r²SCAN with a full core hole gives an O atom (neighbours Zn at 1.83 Å (which has 3 O), Ga at 1.84 Å (4 O), In at 2.15 Å (6 O); 3.07 Å from the defect) at an O vacancy (charge +2; the missing O was bonded to 1 Ga and 3 Zn; nearest metals Ga at 2.3 Å, Zn at 2.6 Å, Zn at 3.1 Å, Zn at 3.5 Å and Ga at 3.6 Å) in InGaZnO4 (amorphous, low density, 5.53 g/cm³) (1 eV broadening, energy scale calibrated to ZnO's measured peak) (remark: such values missed their lab check; a learned potential made the glass) an onset of the O K-edge absorption (where the cross-section reaches 0.25 Mb) of 531.60 eV, a centroid of the O K-edge absorption (over 528 to 548 eV) of 538.51 eV, a peak energy of the O K-edge absorption (1st of 2 peaks) of 534.1 eV and a peak energy of the O K-edge absorption (2nd of 2 peaks) of 537.7 eV.